crystal	system	theory	remark	electron affinity [eV]
ordered Hf0.5Zr0.5S2	two-dimensional (2D) nanosheet	HSE	-	5.07
CoBr2	two-dimensional (2D) nanosheet	GGA-PBE	not the ground state; doubtful	5.70
SnZnO2	two-dimensional (2D) nanosheet	HSE06@PBE	-	2.61
Sn3HfS8	two-dimensional (2D) nanosheet	WC	-	6.00
GeSb2S4	two-dimensional (2D) nanosheet, uniaxially strained in-plane by -1.2%, normal to a shortest lattice vector	rev-vdW-DF2	doubtful	5.08
BiSbS3	two-dimensional (2D) nanosheet	TPSS	-	5.03
SnNiO2Cl2	two-dimensional (2D) nanosheet, +1.5% uniaxial strain along the shortest lattice vector	rSCAN	doubtful	4.30
WSSe	two-dimensional (2D) nanosheet	PBE0@PBE	-	3.03
InTeI	two-dimensional (2D) nanosheet, εxx = +3%, other strain components zero, x ∥ shortest lattice vector	HSE06@PBE	-	4.16
VOBrI	two-dimensional (2D) nanosheet	GGA-PBE	-	5.01
PbO	two-dimensional (2D) nanosheet	GGA-PBE	-	1.66
InSe	two-dimensional (2D) nanosheet	HSE	-	4.21